| compound | symmetry | functional | electronic DOS in a window of about ±0.4 eV centered on the Fermi energy [states/eV per atom] |
|---|---|---|---|
| Pd$_8$NbZr$_3$ | No. 12 | HSE06 | 0.383 |